First-principles data

In3AlB2N6 (space group Cm) (at 2.5 GPa) was studied in SCAN, where its theoretical band gap equals 0.98 eV.
Pb₂BiNbO₆ (space group Pmm2, #25) (pressurized to 4 GPa) was studied in DFT (PBEsol), where its theoretical band gap equals 0.95 eV.